Formula & Space group & Case & Theory & Result \\
\hline
IrNi & P4/mmm & - & DFT-PBEsol & density 16.95 g/cm³; mean distance to the nearest neighbour 2.568 Å; lattice constant a 2.642 Å; lattice constant c 3.524 Å; mean distance from the Ir site to its 12 nearest neighbours 2.592 Å \\
Al₂NP & R3m & -0.5% uniaxial strain along [1-100] & DFT-r2SCAN & energy relative to the unstrained cell 0.213 meV/atom; uniaxial stress, positive in tension -0.863 GPa \\